{"compound": "C2Ge4Si5Ta", "space_group": "Pm, #6", "method": "LAK", "remark": "doubtful: it includes the strain energy of another functional's geometry", "E_form [eV atom⁻¹]": 0.37}